Simulation summary

hexagonal PtSc6Se2 (No. 189) | DFT (r2SCAN) | CIELAB lightness L*: 77 | a* value: 1 | b*: 16 | CIELAB chroma C*: 16
tetragonal In3AgY (No. 107) | DFT (r2SCAN) | CIELAB lightness L*: 83 | a* value: -1 | b*: -1 | CIELAB chroma C*: 1
orthorhombic Al2CuCa2 (No. 71) | DFT (r2SCAN) | CIELAB lightness L*: 81 | a* value: 3 | b*: 2 | CIELAB chroma C*: 4
tetragonal PtIrNi6 (No. 123) | DFT (r2SCAN) | CIELAB lightness L*: 87 | a* value: 0.00 | b*: 0.00 | CIELAB chroma C*: 1
Ca2MgPd4Ga3 (P-4m2) | DFT (r2SCAN) | CIELAB lightness L*: 87 | a* value: -1 | b*: 10 | CIELAB chroma C*: 10
La6Ir2Se3S (C2/m) | r2SCAN+rVV10 | CIELAB lightness L*: 58 | a* value: -4 | b*: -14 | CIELAB chroma C*: 14
triclinic Sn2Au4Ag3 (No. 2) | DFT (r2SCAN) | CIELAB lightness L*: 87 | a* value: 0.00 | b*: 4 | CIELAB chroma C*: 4
tetragonal Sn2InSc2 (No. 127) | DFT (r2SCAN) | CIELAB lightness L*: 80 | a* value: -2 | b*: 2 | CIELAB chroma C*: 3
orthorhombic Al4NiTm (No. 63) | DFT (r2SCAN) | CIELAB lightness L*: 81 | a* value: -1 | b*: -1 | CIELAB chroma C*: 1
tetragonal AlZn2Cr (No. 123) | DFT (r2SCAN) | CIELAB lightness L*: 77 | a* value: 3 | b*: -8 | CIELAB chroma C*: 8
tetragonal Al2VTa (No. 139) | DFT (r2SCAN) | CIELAB lightness L*: 78 | a* value: 4 | b*: 4 | CIELAB chroma C*: 6
cubic AlMo2Ti (No. 216) | DFT (r2SCAN) | CIELAB lightness L*: 79 | a* value: -2 | b*: -2 | CIELAB chroma C*: 3
hexagonal GaZnFe4C2 (No. 187) | DFT (r2SCAN) | CIELAB lightness L*: 78 | a* value: -1 | b*: 2 | CIELAB chroma C*: 2
tetragonal Sn3CuRh4La2 (No. 115) | DFT (r2SCAN) | CIELAB lightness L*: 77 | a* value: 3 | b*: 0.00 | CIELAB chroma C*: 3
tetragonal In7PdSr2 (No. 115) | DFT (r2SCAN) | CIELAB lightness L*: 82 | a* value: 0.00 | b*: -1 | CIELAB chroma C*: 1
monoclinic AuPdY2 (No. 11) | DFT (r2SCAN) | CIELAB lightness L*: 76 | a* value: 1 | b*: 7 | CIELAB chroma C*: 7
CaP5 (P21/m) | DFT (r2SCAN) | CIELAB lightness L*: 62 | a* value: 1 | b*: -2 | CIELAB chroma C*: 3
monoclinic Ga2La2Si (No. 12) | DFT (r2SCAN) | CIELAB lightness L*: 75 | a* value: 0.00 | b*: 3 | CIELAB chroma C*: 3
cubic ZrHf3C4 (No. 221) | DFT (r2SCAN) | CIELAB lightness L*: 72 | a* value: 1 | b*: 4 | CIELAB chroma C*: 4
tetragonal AlMnPd2 (No. 123) | DFT (r2SCAN) | CIELAB lightness L*: 79 | a* value: 1 | b*: -1 | CIELAB chroma C*: 1
orthorhombic Ru5Mg4P2 (No. 55) | DFT (r2SCAN) | CIELAB lightness L*: 73 | a* value: -1 | b*: 3 | CIELAB chroma C*: 3
rhombohedral Au6BaSi (No. 166) | DFT (r2SCAN) | CIELAB lightness L*: 82 | a* value: -4 | b*: 3 | CIELAB chroma C*: 5
hexagonal Au2PdMg3Y3 (No. 189) | DFT (r2SCAN) | CIELAB lightness L*: 84 | a* value: -8 | b*: 11 | CIELAB chroma C*: 14
hexagonal Ag4Mg6Ca (No. 187) | DFT (r2SCAN) | CIELAB lightness L*: 91 | a* value: 2 | b*: 6 | CIELAB chroma C*: 6
orthorhombic Au3Cu4Pd (No. 51) | DFT (r2SCAN) | CIELAB lightness L*: 84 | a* value: 0.00 | b*: 7 | CIELAB chroma C*: 7
monoclinic Ru2Ba2P2N (No. 12) | DFT (r2SCAN) | CIELAB lightness L*: 70 | a* value: 3 | b*: 1 | CIELAB chroma C*: 3
orthorhombic Cu5PtLa2 (No. 63) | DFT (r2SCAN) | CIELAB lightness L*: 76 | a* value: 6 | b*: 2 | CIELAB chroma C*: 7
trigonal SnHgSe (No. 156) | r2SCAN+rVV10 | CIELAB lightness L*: 81 | a* value: -2 | b*: -3 | CIELAB chroma C*: 4
cubic GaPtSb (No. 216) | DFT (r2SCAN) | CIELAB lightness L*: 76 | a* value: -4 | b*: -6 | CIELAB chroma C*: 7
orthorhombic Au5Ca6P (No. 71) | DFT (r2SCAN) | CIELAB lightness L*: 77 | a* value: -2 | b*: 7 | CIELAB chroma C*: 7
monoclinic Y6Se5 (No. 12) | r2SCAN+rVV10 | CIELAB lightness L*: 80 | a* value: 1 | b*: 21 | CIELAB chroma C*: 21
monoclinic Sn6As2Se3S (No. 12) | r2SCAN+rVV10 | CIELAB lightness L*: 86 | a* value: -3 | b*: 0.00 | CIELAB chroma C*: 3